DFT results

With HSE06 + SOC, we obtain for Ag2GeS3 [Cc] an undoped Seebeck coefficient along the best-conducting direction at 900 K of -630 μV K⁻¹, a 900 K undoped thermopower along the axis of second-highest σ of -724 μV K⁻¹ and a Seebeck coefficient S of the undoped material at 900 K along the principal axis of lowest conductivity of -771 μV K⁻¹.